compound & symmetry & system & theory & binding energy of chains in HSE06+TS [meV/Å] \\
\hline
ZrSn2S4 & Pbam & scheme: MBD-FI, parts: chains & HSE06+TS (on r2SCAN+rVV10's structures) & 318 \\